Calculated properties

crystal; symmetry; theory; lowest optical phonon frequency at Γ (imaginary shown as negative) [cm⁻¹]
Mg5Cu2O7; I4/mmm; SevenNet-0 (machine-learned potential); 84.36